Simulation summary

HSE06 on r2SCAN geometries predicts that the recoil ejection of H2O from the surface of amorphous HfO2 with 6.7 OH per nm², then modified (added HCl: 0.8 per nm²) (kick along the outward normal to the group H2O as a whole, which has 1 O-Hf bond to the surface and whose O lies 0.73 Å below the highest atom, 1.19 nm² cell at 0 K) (remark: not checked against measurements; a learned potential made the glass) has a neutral H2O removal energy at frozen geometry of 2.08 eV.